## bare W(110) versus amorphous Si3N4 with 4.3 NH2 and 4.3 NH per nm², initial uptake of HfCl4 after the inhibitor 1,3-dimethylimidazol-2-ylidene (100 Pa; a full layer wherever it stays), precursor at 10 Pa
transition-state theory on r2SCAN+rVV10 (no better than guessing on published processes) results
remark: this method missed its lab check on sticking probabilities; first steps on ideal surfaces, not a film's selectivity; one patch of a glass that a learned potential made; the limits are for a further step that takes 1 s or no time; the slab has a lower form; this approach missed its lab check on selectivity; uptake on Si3N4 may be too high; uptake on W(110) is rough
lower estimate of log10 of the relative uptake rate, W(110) vs. Si3N4, at T = 150 °C: -12.0
lower estimate of log10 of the relative uptake rate, W(110) vs. Si3N4, at T = 250 °C: -13.1
lower estimate of log10 of the relative uptake rate, W(110) vs. Si3N4, at T = 350 °C: -13.9
upper limit of log10 of the uptake rate on W(110) over that on Si3N4 at 150 °C: -3.4
upper limit of log10 of the uptake rate on W(110) over that on Si3N4 at 250 °C: -3.6
upper limit of log10 of the uptake rate on W(110) over that on Si3N4 at 350 °C: -3.7

## AlN(0001)-2x2 (N adatoms, otherwise H-covered), reaction Cl* → Cl(g) (desorption of a radical) at a surface Al atom, 1.00 nm² cell
r2SCAN+rVV10 results
length of the Al-Cl bond before it breaks: 2.20 Å

## methylated a-SiO2 slab modeling SiOCH, bearing 2.8 Si-CH3 groups and 1.4 OH groups per nm², reaction triazole → C2H2N3* + H* (by N-H scission, opening one of the surface's Si-O bonds; triazole = 1,2,4-triazole), 1.45 nm² cell
rev-vdW-DF2//r2SCAN+rVV10 results
remark: r2SCAN+rVV10 missed its lab check on barriers; one patch of a glass that a learned potential made; the slab may have a lower form
transition-state energy relative to the adsorbed state: 2.11 eV
transition-state level, with the zero of energy at the separated reactants: 1.16 eV

## gaseous SiEt4, name: tetraethylsilane
ωB97M-V//ωB97X-D3(BJ) results
energy change of the cation on relaxation from the neutral geometry: -0.91 eV

## the gas-phase dissociation Ta(NtBu)(NMe2)2⁻ → Ta(NtBu)(NMe2) + NMe2⁻
ωB97M-V//ωB97X-D3(BJ) results
remark: not checked against measurements
ΔE of dissociation at 0 K: 3.98 eV

## AlCl* + H* -> Al* + HCl* on RhAl(110) (Al/Rh termination)
RPBE//rev-vdW-DF2 results
remark: this method puts whole depositions too far uphill
reaction energy relative to isolated adsorbed species, without coadsorbate interactions: 2.34 eV

## SiO2 on Si(001), Si atom (bonded to 1 H at 1.46 Å and 3 O at 1.62 to 1.64 Å; 3.1 Å into the amorphous SiO2 from the interface) in a stack
PBEsol ΔSCF on HSE06 geometries results
remark: atoms' shifts narrowly missed their lab check; one small model of the interface; the frozen core made Si's shifts 12% too large in test molecules; includes this model's interface dipole
ΔBE(Si 2p) vs. the mean in the Si interior: 3.08 eV
Si 2p binding-energy shift in the initial-state approximation, referenced to the mean line inside the silicon: 0.91 eV
total minus initial-state Si 2p core-level shift (both relative to the mean line inside the Si): 2.17 eV

## aqueous Si-O scission with HF as the etching species (Si(OSiH3)F2-OSiH3 cluster for SiO2), no further explicit waters, etchant at 1 mol/L, associative path
ωB97M-V/SMD//B3LYP-D4 results
remark: this method missed its lab check
electronic energy of the reactant complex relative to the isolated reactants: -11.1 kJ/mol
electronic energy of the first transition structure (Si–F formation accompanied by H transfer) measured from the reactants at infinite separation: 68.9 kJ/mol
ΔE_el(separated reactants → intermediate adduct): -27.0 kJ/mol
TS2 electronic energy (Si-O bond breaks, vs. free reactants): -22.8 kJ/mol
product complex (PC) electronic energy relative to infinitely separated reactants: -33.8 kJ/mol

## gas-phase reaction Nb(NtBu)H3 → Nb(NtBu)H2 + H
r2SCAN-D4//PBE0-D3(BJ) results
remark: not checked against measurements
bond dissociation enthalpy at 298 K: 293.1 kJ/mol

## amorphous In-Ga mixed oxide with a molar In-to-Ga ratio of 2:1, O atom (bonded to 2 In and 1 Ga; 2.73 Å from the defect) at an O vacancy holding one H (charge +1; as H on metal; the missing O was bonded to 1 In and 2 Ga; nearest metals Ga at 2.1 Å, Ga at 2.5 Å, In at 3.1 Å, Ga at 3.2 Å and Ga at 3.6 Å)
r²SCAN results
remark: not checked against measurements; a learned potential made the glass; without the cell's charged background, about 0.2 eV higher per unit of positive charge; with the core hole its sign may differ
O 1s binding energy shift in the initial-state approximation, relative to the O mean in the pristine film: 0.03 eV
O 1s binding energy shift in the initial-state approximation, relative to the same atom without the defect: 0.11 eV

## CHCHCHC_ads on iridium (111)
rev-vdW-DF2 results
remark: this method missed its lab check
formation energy w.r.t. CH4(g) + H2(g): 3.54 eV

## TiSi2 in Fddd, free-standing (001) slab, 0.64 nm thick,, with a the shortest axis and c the longest, 3 atomic layers, with 5.1 H atoms/nm² adsorbed in an ordered layer on the top face
r²SCAN results
z(H) − z(highest film atom): 1.42 Å
shortest H–Si adsorbate–substrate distance: 1.52 Å

## epitaxial Ir strained to the in-plane lattice of Ti(0001), 3 monolayers
r2SCAN+rVV10 results
remark: the slab's magnetism may be an artefact
work function Φ: 5.51 eV
shortest distance between the first layer and substrate Ti atoms: 2.63 Å
magnitude of the Hirshfeld spin population N↑ − N↓ per atom in the top layer: 0.35 μ_B
surface d-band center vs. E_F, top layer: -1.93 eV

## adatom of H on free-standing monolayer WS2 (2H) under 2% biaxial tension
HSE06 results
remark: the same atoms are lower as another defect; such values missed their lab check
(+/0) donor level above the valence band: 1.17 eV
donor ionization energy (+/0): 0.71 eV
(+1/0) transition level referenced to vacuum: -4.86 eV

## Si–O bond cleavage in Si(OH)3-OSiF3 (a cluster model of SiO2) by OH⁻ in aqueous solution, 3 further explicit waters, etchant at 1 mol/L, associative path
r2SCAN-D4/SMD//B3LYP-D4 results
remark: this method missed its lab check; the change with temperature is unreliable
base-10 logarithm of the per-bond Eyring rate in s⁻¹ at 80 °C and an etchant concentration of 1 mol L⁻¹: 5.1

## CuInP2S6-type monolayer of CuInP2Se6, in a form with the mobile ion in the middle plane, moved towards the phosphorus, on the polar form's lattice
r2SCAN+rVV10 results
remark: not checked against measurements
energy difference ΔE vs. the polar structure: 115.47 meV per 10-atom cell

## amorphous In-Ga-Zn oxide (In:Ga:Zn = 1:1:2), O atom (bonded to 1 In, 1 Ga and 2 Zn; 3.25 Å from the defect) at an O vacancy (charge +2; the missing O was bonded to 1 Ga and 2 Zn; nearest metals Zn at 2.4 Å, Zn at 2.5 Å, Ga at 3.0 Å, Zn at 3.6 Å and Zn at 3.6 Å)
HSE06 on r2SCAN geometries results
remark: such values missed their lab check; a learned potential made the glass
¹⁷O NMR quadrupolar coupling parameter C_Q: -3.26 MHz

## amorphous InGaZnO4, In atom (neighbours O at 2.08, 2.09, 2.11, 2.17 and 2.28 Å; H at 2.02 Å; nearest metal Ga at 2.99 Å; 2.02 Å from the defect) at an O vacancy holding two H (charge +1; as two H on metals; the missing O was bonded to 3 In and 1 Zn; nearest metals Zn at 1.7 Å, In at 2.3 Å, In at 2.3 Å, In at 2.5 Å and Zn at 3.0 Å)
HSE06 on r2SCAN geometries results
remark: a learned potential made the glass; the structure isn't a minimum in HSE06; this method's Ga and In couplings were 30 to 70% too small in two measured radicals; the isotropic part lacks core polarization; this form is never the stable one in HSE06
isotropic part of the ¹¹⁵In hyperfine tensor: -139 MHz
¹¹⁵In hyperfine coupling tensor principal component (smallest in magnitude): -111 MHz
intermediate-magnitude principal value of the ¹¹⁵In hyperfine tensor: -150 MHz
A_max(¹¹⁵In) (hyperfine principal value of largest magnitude): -154 MHz

## Ru(cyclo[C(CHCH3)CHCHCHCH])(dmpd) adsorbed on Ru(0001), dmpd: 2,4-dimethylpentadienyl
RPBE//rev-vdW-DF2 results
remark: the same calculation in rev-vdW-DF2 missed its lab check
ΔE_f (vs. Ru(s), CH4(g), H2(g)): 16.13 eV

## reaction Si2H6* + Cl* → SiH3SiH2* + HCl* on Rh(111) precovered with 6.0 Cl per nm², 1.01 nm² cell
harmonic transition-state theory on rev-vdW-DF2 results
remark: this method missed its lab check on clean surfaces' barriers; it may split as it lands; the path may rise further; only an estimate, as no saddle converged
log₁₀(k_1/s⁻¹), forward step, per site with θ = 1 for each adsorbed reactant, T = 200 °C: 8.3
log₁₀(k_1/s⁻¹), forward step, per site with θ = 1 for each adsorbed reactant, T = 300 °C: 8.8
log₁₀(k_1/s⁻¹), forward step, per site with θ = 1 for each adsorbed reactant, T = 400 °C: 9.1

## Si(111) surface with each topmost Si atom bonded to one H atom, etch step (*Si)3Si• + SF4(g) → (*Si)3SiF + SF3(g) (the dangling bond taking F from SF4), 1.15 nm² cell
HSE06-D3(BJ)//r2SCAN+rVV10 with a CCSD(T) cluster correction results
remark: not checked against measurements; a structure isn't fully relaxed
E_rxn (non-interacting products minus non-interacting reactants): -1.70 eV

## the aqueous equilibrium [TiO(C2O4)(OH)2]²⁻ + C2H2O4 ⇌ [Ti(C2O4)2(OH)2]²⁻ + H2O, ligand, in any protonation state: oxalate
ωB97M-V/SMD//B3LYP-D4 with no outer waters results
remark: not checked against measurements, and ωB97M-V/SMD's mean absolute error on binding constants is 8.1 log units
common logarithm of the reaction equilibrium constant at 25 °C: 17.5
standard Gibbs free energy of reaction at 25 °C: -99.8 kJ/mol

## gas-phase reaction RuI2 → RuI + I
a collision-limit estimate on CCSD(T)//PBE0-D3(BJ) results
remark: not checked against measurements; spin-orbit coupling is treated only roughly; the program warned about an electronic state
maximum possible log10 k∞ at 200 °C, k∞ in s⁻¹: -13.9
maximum possible log10 k∞ at 300 °C, k∞ in s⁻¹: -8.6
maximum possible log10 k∞ at 400 °C, k∞ in s⁻¹: -4.9

## gaseous CrO2(OH), name: hydroxodioxochromium
binary-encounter-Bethe (BEB) theory on Hartree-Fock orbitals with an ωB97M-V threshold results
remark: not checked against measurements; its ionization threshold is unsure; Hartree-Fock's electronic state may differ from DFT's
total ionisation cross section σ_ion for 12 eV electrons: 0.0359 Å²
total ionisation cross section σ_ion for 15 eV electrons: 0.273 Å²
total ionisation cross section σ_ion for 20 eV electrons: 1.30 Å²
total ionisation cross section σ_ion for 30 eV electrons: 3.39 Å²
total ionisation cross section σ_ion for 50 eV electrons: 5.56 Å²
total ionisation cross section σ_ion for 70 eV electrons: 6.43 Å²

## amorphous In-Ga mixed oxide with a molar In-to-Ga ratio of 1:1, O atom (bonded to 3 In at 2.04 to 2.18 Å), defect-free, quenched sample 2
LAK on r2SCAN geometries results
remark: such values missed their lab check; a learned potential made the glass; the sign means little, as η is near 1
¹⁷O NMR quadrupolar coupling parameter C_Q: -4.73 MHz

## 4H-SiC in P6_3mc, substitutional iron on the silicon site (Fe_Si), 4H polytype, charge 0, spin 2, on the hexagonal site of Si, about Cs symmetry, nucleus: C with 3 Si at 1.87 to 1.90 Å and 1 Fe at 1.98 Å, 1.98 Å from the atom with the most spin, mean of 2 alike
r2SCAN on HSE06 geometries results
remark: in a test radical the isotropic part was over 25% off the all-electron value
carbon-13 contact hyperfine coupling: -2.99 MHz
¹³C anisotropic hyperfine parameter b (A∥ = a + 2b): -2.33 MHz

## H-terminated Si(110) except at the reaction site, reaction Ge2H6(g) → GeH3* + GeH3* (dissociative adsorption) at two bonded surface atoms (bare Ge and bare Ge), 1.25 nm² cell
RPBE//r2SCAN+rVV10 results
remark: not checked against measurements
E_ads before reaction (negative = bound): 0.22 eV
reaction energy at the most stable site found, from separated reactants to product: -0.90 eV

## SbH⁻ + F dissociation channel of electron attachment to an isolated SbHF molecule
r2SCAN-D4//ωB97X-D3(BJ) results
remark: not checked against measurements
0 K thermochemical limit for the reaction: 2.98 eV

## two-atom system of uncharged Na and Lu in free space, lowest electronic state found, relative to the separate atoms
scalar-relativistic CCSD(T) results
remark: not checked against measurements
energy relative to the separated atoms at R = 0.6 Å: 616.1 eV
energy relative to the separated atoms at R = 0.7 Å: 351.9 eV
energy relative to the separated atoms at R = 0.8 Å: 212.9 eV
energy relative to the separated atoms at R = 0.9 Å: 136.1 eV
energy relative to the separated atoms at R = 1 Å: 90.62 eV
energy relative to the separated atoms at R = 1.1 Å: 61.36 eV

## clean NiSi(010) surface (indexed in Pnma with b as the shortest axis), surface Ni atom (bonded to 4 Si, and to 2 C of the adsorbate; 0.2 Å above the adsorbate-free surface's top heavy atom) beside intact adsorbed MgCp2, coverage 0.89 per nm²
PBEsol ΔSCF on r2SCAN+rVV10 geometries results
remark: its lab check passed, but had no case like this; the thin slab distorts; the surface is metastable, as it has a lower form; partly dissociated, with a bond stretched by over 18%; at best metastable, as a reacted form is lower
binding energy offset of the nickel 2p3/2 photoemission peak from the substrate's own peak: -0.66 eV

## SiH3CH3(a) → CH3(a) + SiH3(a) on the copper (111) surface
r2SCAN+rVV10//rev-vdW-DF2 results
remark: the same calculation in rev-vdW-DF2 missed its lab check; a lower path, on which other bonds change too, may exist
E_TS − E_IS, with the adsorbed reactant as initial state: 1.60 eV
energy of the activated complex relative to the reactant in the gas phase: 0.85 eV

## gas-phase dissociative electron attachment e⁻ + MoO2Cl(OMe) → MoO2(OMe)⁻ + Cl
r2SCAN-D4//ωB97X-D3(BJ) results
remark: not checked against measurements
0 K thermochemical limit for the reaction: 2.89 eV